NbCu (P4/mmm) by MACE-MPA-0 (machine-learned potential) → lowest optical-branch frequency at the BZ center (negative for an imaginary mode) 148.4 1/cm